DFT results

Cs5Ca2Sn2Cl13(001) surface (space group I4mm) (another termination) was studied in r2SCAN+rVV10, where its E_surf equals 0.16 J m-2.
Within r2SCAN+rVV10, Bi2O2Se(103) surface (space group I4/mmm) is found to have an E_surf of 0.67 J m-2.